Calculated properties

Formula; Space group; Method; Result
LiOTl; Pmmn; rev-vdW-DF2; magnetic moment 0.00 μ_B/atom
H4LiPd3; Pm-3m; PET-OMAD, Reuss's bound at 300 K, on a structure that the potential relaxed and DFT didn't; MLIP-predicted bulk modulus (Reuss average) at 300 K 157 GPa
CCaGaSc2; P4/mmm; r2SCAN; "width of the photon-energy range with indefinite permittivity 0.00 eV; CIELAB chroma 9; L* colour parameter 73; a* 2; yellowness (b*) -9; lowest plasma energy ħω_p over all polarisations 1.29 eV"
Cl7Hg2Nb; Cc; HSE06; calculated band gap E_g 2.59 eV
ZrTe2I2; C2/m; r²SCAN+rVV10; "largest principal effective mass of holes 6.83 m_0; splitting between the top two valence bands at the VBM 0.23 eV; smallest splitting between the lowest and next conduction bands near the conduction band minimum 0.28 eV; smallest separation ΔE_min to the next band for near-edge hole states 0.13 eV; electron Fermi surface complexity factor 3.4"
K3Se4Ta; I-43m; HSE06; calculated band gap E_g 2.84 eV
RbMgSF; P63mc; r²SCAN+rVV10; magnetic moment 0.00 μ_B/atom
Sc2Se6Zr3; C2/m; the learned potential PET-MAD, at its own relaxed structure and not DFT's; "equilibrium volume predicted by a machine-learned interatomic potential 21.41 Å^3/atom; formation energy E_f from a purely MLIP-based relaxation -1.660 eV/atom; MLIP E_hull (MLIP-relaxed structure) 95 meV atom⁻¹"